r2SCAN+rVV10 run on Ca3Y3AgTe8 in R-3m finished: Bader partial charge averaged over Ag sites = 0.27 e, Bader partial charge averaged over Ca sites = 1.47 e, Bader partial charge averaged over Y sites = 1.87 e, Bader partial charge averaged over Te sites = -1.28 e
r2SCAN+rVV10 run on RbNdSnBr₆ in P312, trigonal finished: Bader partial charge averaged over Rb sites = 0.86 e, Bader partial charge averaged over Nd sites = 2.05 e, Bader partial charge averaged over Sn sites = 1.22 e, Bader partial charge averaged over Br sites = -0.69 e
r²SCAN run on Zr₂VMo₃ in R3̄m, rhombohedral finished: Bader partial charge averaged over Zr sites = 1.35 e, Bader partial charge averaged over V sites = 0.26 e, Bader partial charge averaged over Mo sites = -0.99 e
r2SCAN+rVV10 run on SmSbTe in P4/nmm, tetragonal finished: Bader partial charge averaged over Sm sites = 1.65 e, Bader partial charge averaged over Sb sites = -0.52 e, Bader partial charge averaged over Te sites = -1.13 e
r2SCAN+rVV10 run on Cs₂KLuAs₂ in Ibam, orthorhombic finished: Bader partial charge averaged over Cs sites = 0.70 e, Bader partial charge averaged over K sites = 0.72 e, Bader partial charge averaged over Lu sites = 1.65 e, Bader partial charge averaged over As sites = -1.89 e
r²SCAN run on Ti₂Pd₉Ge in P4/mmm, tetragonal finished: Bader partial charge averaged over Ti sites = 1.59 e, Bader partial charge averaged over Pd sites = -0.40 e, Bader partial charge averaged over Ge sites = 0.44 e
r2SCAN+rVV10 run on Mg2ScCl6 in P-1 finished: Bader partial charge averaged over Mg sites = 1.74 e, Bader partial charge averaged over Sc sites = 1.57 e, Bader partial charge averaged over Cl sites = -0.84 e
r2SCAN+U run on Ba₂FePtO₆ in R3̄m, rhombohedral finished: Bader partial charge averaged over Ba sites = 1.62 e, Bader partial charge averaged over Fe sites = 1.87 e, Bader partial charge averaged over Pt sites = 1.73 e, Bader partial charge averaged over O sites = -1.14 e
r²SCAN run on Ba₂Ca₁₂Ga₇ in P6̄, hexagonal finished: Bader partial charge averaged over Ba sites = 1.13 e, Bader partial charge averaged over Ca sites = 1.24 e, Bader partial charge averaged over Ga sites = -2.45 e
r²SCAN run on Sr₅Nb₅O₁₆ in Pmn2₁, orthorhombic finished: Bader partial charge averaged over Sr sites = 1.64 e, Bader partial charge averaged over Nb sites = 2.57 e, Bader partial charge averaged over O sites = -1.31 e
r²SCAN run on Sc₁₀B₂Cl₁₅ in P1̄, triclinic finished: Bader partial charge averaged over Sc sites = 1.67 e, Bader partial charge averaged over B sites = -2.46 e, Bader partial charge averaged over Cl sites = -0.78 e
r²SCAN run on TaNbCrMn in F4̄3m, cubic finished: Bader partial charge averaged over Ta sites = 0.42 e, Bader partial charge averaged over Nb sites = 0.62 e, Bader partial charge averaged over Cr sites = -0.30 e, Bader partial charge averaged over Mn sites = -0.75 e
r²SCAN run on LuAgW₂O₈ in C2/m, monoclinic finished: Bader partial charge averaged over Ag sites = 0.75 e, Bader partial charge averaged over Lu sites = 2.32 e, Bader partial charge averaged over W sites = 3.07 e, Bader partial charge averaged over O sites = -1.15 e
r2SCAN+U run on PbBiFeTiO₆ in Imm2, orthorhombic finished: Bader partial charge averaged over Pb sites = 1.43 e, Bader partial charge averaged over Bi sites = 1.95 e, Bader partial charge averaged over Fe sites = 1.87 e, Bader partial charge averaged over Ti sites = 2.32 e, Bader partial charge averaged over O sites = -1.26 e
r²SCAN run on ScO₂ in C2/m, monoclinic finished: Bader partial charge averaged over Sc sites = 2.10 e, Bader partial charge averaged over O sites = -1.05 e
r2SCAN+rVV10 run on Hf₃SbS₈ in R3̄m, rhombohedral finished: Bader partial charge averaged over Hf sites = 2.25 e, Bader partial charge averaged over Sb sites = 1.54 e, Bader partial charge averaged over S sites = -1.03 e
r²SCAN run on Rb3IO5 in Cmcm finished: Bader partial charge averaged over Rb sites = 0.87 e, Bader partial charge averaged over I sites = 3.42 e, Bader partial charge averaged over O sites = -1.21 e
r2SCAN+rVV10 run on Tl₂Ca₂USe₆ in C2/m, monoclinic finished: Bader partial charge averaged over Tl sites = 0.59 e, Bader partial charge averaged over Ca sites = 1.49 e, Bader partial charge averaged over U sites = 1.98 e, Bader partial charge averaged over Se sites = -1.02 e
r²SCAN run on Ca₂LaMg₉ in R3̄m, rhombohedral finished: Bader partial charge averaged over Ca sites = 1.27 e, Bader partial charge averaged over La sites = 1.11 e
r²SCAN run on Sc4CS2 in Cmmm finished: Bader partial charge averaged over Sc sites = 1.45 e, Bader partial charge averaged over C sites = -2.31 e, Bader partial charge averaged over S sites = -1.75 e
r²SCAN run on La2NiAgZn in P21/m finished: Bader partial charge averaged over La sites = 1.24 e, Bader partial charge averaged over Ni sites = -1.02 e, Bader partial charge averaged over Ag sites = -1.12 e, Bader partial charge averaged over Zn sites = -0.33 e
r²SCAN run on La3MgP2N6 in P-3m1 finished: Bader partial charge averaged over La sites = 1.93 e, Bader partial charge averaged over Mg sites = 1.73 e, Bader partial charge averaged over P sites = 2.27 e, Bader partial charge averaged over N sites = -2.01 e
r2SCAN+U run on LaV(PO₄)₂ in C2, monoclinic finished: Bader partial charge averaged over La sites = 2.33 e, Bader partial charge averaged over V sites = 2.06 e, Bader partial charge averaged over P sites = 3.88 e, Bader partial charge averaged over O sites = -1.52 e
r²SCAN run on HoGa3 in R-3m finished: Bader partial charge averaged over Ho sites = 1.40 e, Bader partial charge averaged over Ga sites = -0.47 e